[r²SCAN+U+rVV10] Mn3WO6 (R3, No. 146): magnetic moment per atom = 0.50 μ_B/atom